DFT results

Formula & Symmetry & Method & Calculated lowest direct bandgap [eV] \\
\hline
perovskite-type RbNbO3 & Amm2 & PBE0 & 5.107 \\